DFT results

## ordered Ge₂.₅Sn₁.₅C₃ (space group Cm)
PET-MAD-S 1.6 (machine-learned potential) results
formation energy: 0.73 eV per atom

## HfHgSe₂ (space group R-3m)
DFT-r2SCAN results
volume: 31.2 Å³ per atom

## ScMn₃Pb₂ (space group P-3m1)
MACE-MPA-0 (machine-learned potential) results
remark: not the ground state
shear modulus (Hill average): 31.12 GPa
Young's modulus (Hill average): 80.52 GPa
highest zone-centre vibration of the computed cell: 187.0 cm⁻¹
Poisson's ratio (Hill average): 0.294
longitudinal speed of sound in a polycrystal: 3.479 km/s
transverse speed of sound in a polycrystal: 1.880 km/s

## AuSn₂ (space group Pnnm), (010) biaxial strain, ε∥ = +4.5%, ε⊥ = 0
LDA (VWN) results
density of states within about 0.2 eV of the Fermi level: 0.503 states/eV per atom

## YCoH₆ (space group R-3m)
DFT-HSE06 results
calculated band gap: 2.43 eV

## Na₂N₂C₂SO (space group Pm)
MACE-MPA-0+D3(BJ) (machine-learned potential) results
lowest optical phonon at the zone centre (negative if imaginary): 63.66 cm⁻¹

## Ba2Rh2Si (space group R-3m)
DFT-PBEsol results
formation energy: -0.55 eV per atom

## RbK₂AgO₂ (space group I4/mmm)
r2SCAN+D3(BJ) results
calculated smallest direct gap: 1.977 eV

## CaAg₂Ge₂ (space group I4/mmm), in the unit cell of CaNi₂Ge₂
DFT-r2SCAN results
calculated band gap: 0.00 eV

## ordered HgS₀.₂₅Se₀.₇₅ (space group P3m1)
PET-OMAD-S (machine-learned potential) results
formation energy: -0.19 eV per atom

## LuAuGe (space group P6₃mc), [1-100] axis strained uniaxially by +1%
DFT (LDA) results
density of states within about 0.2 eV of the Fermi level: 0.204 states/eV per atom

## HfPt2Se5Te (space group P3m1), -2.4% biaxial strain in the (0001) plane
r2SCAN+D3(BJ) results
remark: without LO-TO splitting
highest zone-center phonon: 237 cm⁻¹

## NbWRuCu (space group Pmm2)
DFT-r2SCAN results
volume: 14.7 Å³ per atom

## ordered In₀.₇₅Al₀.₂₅P₀.₅As₀.₅ (space group P3m1), [1-100] axis strained uniaxially by -3%
CHGNet 0.3.0 (machine-learned potential) results
remark: without LO-TO splitting
highest zone-center phonon: 250 cm⁻¹

## ZnCo2Ga (space group Fm-3m)
HISS results
density of states within about 0.2 eV of the Fermi level: 0.252 states/eV per atom
mean Fermi velocity: 8.161 10⁵ m/s

## Mg2Cd4S3Se3 (space group P3m1), at 4.5 GPa
r2SCAN-L results
volume: 24.4 Å³ per atom